DFT results

Task: estimate the r²SCAN+rVV10 on rev-vdW-DF2 geometries result for an ordered monolayer of the carboxylic acid C7HF5O2 (R-COOH → RCOO* + ½ H2, R = pentafluorophenyl) on bare Ta(110) (3.72 molecules per nm², 2 per cell) (remark: not checked against measurements).
Answer: substrate workfunction (WF) before SAM deposition 5.01 eV

Q: What does transition-state theory on ωB97M-V//r²SCAN+rVV10 give for the etch step (*N)2(*NH)Si(NH2) + HF(g) + HF(g) → (*N)(*NH)SiF(NH2) + *NH + HF(g) (HF breaking the Si-N back bond (to *N), with a second HF as the proton's relay) on β-Si3N4(0001) with 6.0 × 10^14 cm⁻² NH2 and 6.0 × 10^14 cm⁻² NH (1.50 nm² cell) (remark: r2SCAN+rVV10 missed its lab check on barriers; a higher saddle may lie on the way; the products lie above the transition state; the saddle covers only a later part of the step; this method's largest rise lies between other states)?
A: The log10 of the rate constant (s⁻¹) from the adsorbed state at 25 °C is -17.8, the log10 of the rate constant (s⁻¹) from the adsorbed state at 250 °C is -4.8 and the log10 of the rate constant (s⁻¹) from the adsorbed state at 600 °C is 2.2.

Q: What does LAK on r²SCAN geometries give for bismuth-doped Si3Ge (P-4m2) containing 1.9×10²⁰ cm⁻³ of substitutional Bi_Si (0.521% of that sublattice) (ordered alloy, periodic array of neutral dopants, site beside 2 Si and 2 Ge, at the undoped r2SCAN lattice, site symmetry mm2, no spin-orbit coupling) (remark: the same calculation in HSE06 missed its lab check; another form is close in energy, and other methods may prefer it; the sampled k-points may miss some valleys)?
A: The E_F − E_VBM is 1.099 eV, the conduction-electron optical mass m_opt is 0.482 m₀ and the unscreened plasma energy ħω_p is 0.734 eV.

Task: estimate the DFT-r2SCAN result for W at the grain boundary of a Σ3 (112)[1-10] symmetric tilt bicrystal of fcc Ir (substituting for Ir, 5.52 solute atoms per nm²) (remark: the solute's site lies off the boundary plane).
Answer: d_min(W-Ir) 2.64 Å, minimum W-W distance 2.72 Å, net Bader charge of the W solute atom 1.16 e and normal expansion relative to the clean grain boundary 0.04 Å

Task: estimate the RPBE + dilute-defect thermodynamics result for HfAl3 (I4/mmm, #139) (0.2 at.% excess Hf, D022 structure) (remark: the same calculation in r2SCAN missed its lab check on diffusion in compounds; a lower path may exist).
Answer: in-plane (basal) effective diffusion activation energy for interstitial Hf at 300 °C, sum of formation and migration energies 2.55 eV

Task: estimate the r²SCAN with semicore states result for an O atom (bonded to 3 Ga at 1.91 to 2.09 Å) in amorphous Ga-Zn oxide (Ga:Zn = 5:1) (defect-free, quenched sample 8) (remark: such values missed their lab check; a learned potential made the glass).
Answer: C_Q(¹⁷O) 2.57 MHz

Task: estimate the DFT-HSE06 result for Hg_Ge in rutile GeO2 (P42/mnm, #136) (charge 0, spin 1, about D2h symmetry, nucleus: O with 2 Ge at 1.84 to 1.87 Å and 1 Hg at 2.08 Å, 2.08 Å from the atom with the most spin, mean of 4 alike).
Answer: isotropic ¹⁷O hyperfine constant A_iso -31.9 MHz, ¹⁷O anisotropic hfi parameter (A∥ − a)/2 -20.3 MHz, ¹⁷O quadrupolar coupling constant C_Q 9.46 MHz, quadrupolar asymmetry parameter η_Q 0.17, net spin within the atom's Voronoi cell 0.229 electrons and s-orbital spin population in the atom's PAW sphere 0.009 electrons

Q: What does DFT-HSE06 give for V_O–Ga_Al in theta-Al2O3 (charge +1, spin 1/2, on the Al site with 4 O at a mean 1.77 Å and the O site with 3 Al at a mean 1.83 Å, about Cs symmetry, nucleus: Ga with 3 O at 1.83 to 1.87 Å, part of the defect and with the most spin) (remark: this charge is never the stable one; the isotropic part lacks core polarization)?
A: The smallest-magnitude principal value of the ⁶⁹Ga hyperfine tensor is 2171 MHz, the ⁶⁹Ga A-tensor eigenvalue of intermediate magnitude is 2172 MHz and the ⁶⁹Ga principal hyperfine coupling constant (largest in magnitude) is 2431 MHz.

Q: What does DFT-r2SCAN give for an O atom (bonded to 2 In and 1 Zn; 3.43 Å from the defect) at an O vacancy holding two H (charge +2; as one H on metal and a hydroxyl; the missing O was bonded to 1 In and 2 Ga; nearest metals Ga at 1.9 Å, Ga at 2.2 Å, In at 2.8 Å, In at 3.4 Å and In at 3.5 Å) in amorphous 3:1:1 indium-gallium-zinc oxide (remark: such values missed their lab check; a learned potential made the glass)?
A: The C_Q(¹⁷O) is 5.04 MHz and the η_Q is 0.04.

Task: estimate the harmonic transition-state theory on rev-vdW-DF2 result for the surface reaction HCHO(ads) → HCO(ads) + H(ads) on Cp-covered Ru(0001) (1.9 Cp nm⁻²) (1.59 nm² cell) (remark: this method missed its lab check on clean surfaces' barriers; any barrier to entering the layer is left out; may be too fast, as any rise to the separated fragments isn't counted; a reactant or product has no intact minimum).
Answer: log₁₀ of the reaction probability per gas-surface collision at 300 °C, without blocking by the layer 0.0

Q: What does r²SCAN-D4/SMD//B3LYP-D4 give for HF-induced Si–Si bond scission in the silicon model cluster SiH(SiH3)2–SiH3 in the aqueous phase (4 further explicit waters, etchant at 1 mol/L, associative path) (remark: this method missed its lab check)?
A: The relative Gibbs energy of the pre-reactive complex (25 °C, separated reactants as zero) is 30.3 kJ mol⁻¹, the free energy of activation from the separated reactants to the first transition state at 25 °C (Si–F bond formation with 2 hydrogen transfers) is 84.7 kJ mol⁻¹, the free energy ΔG of the reaction intermediate referenced to infinitely separated reactants (adduct, 25 °C) is 81.5 kJ mol⁻¹, the Gibbs energy ΔG of the second TS (silicon–silicon bond cleavage and hydrogen transfer) relative to the separate reactants at 25 °C is 120.1 kJ mol⁻¹ and the relative free energy of the product complex (PC) at 25 °C, with the sum of the isolated reactants set to zero is -21.3 kJ mol⁻¹.

Task: estimate the ωB97M-V//ωB97X-D3(BJ) result for gaseous RhF3.
Answer: ground-state spin degeneracy 2S+1 3

Q: What does DFT-r2SCAN give for Rh_C in AlTi2C (P63/mmc, #194) (remark: not checked against measurements)?
A: The dissolution energy of Rh with bulk Rh and diamond as reference states is 4.94 eV.

Q: What does RPBE//rev-vdW-DF2 give for the dissociation of adsorbed CH2NH2 into adsorbed CHNH2 and H on Ni/Si-terminated NiSi(010) (b < a < c setting) (remark: not checked against measurements)?
A: The reaction energy with each species adsorbed separately is 0.34 eV.

Task: estimate the DFT-r2SCAN result for Fe diffusion via vacancies in AlOs (Pm-3m, #221) (on Al's site, paired with a vacancy of Al).
Answer: net Bader charge of the Fe atom in the transition state 0.71 e, local magnetic moment on Fe in the transition state 3.27 μ_B, transition-state relaxation volume 1.2 Å^3 and nearest iron-osmium distance at the transition state 2.37 Å

Task: estimate the r²SCAN on HSE06 geometries result for Hg_Ga in α-GaN (charge +1, spin 1, about Cs symmetry, nucleus: Ga with 4 N at 1.93 to 1.95 Å, 1.95 Å from the atom with the most spin, mean of 3 alike).
Answer: ⁶⁹Ga quadrupolar coupling constant C_Q 12.0 MHz and net spin within the atom's Voronoi cell -0.004 electrons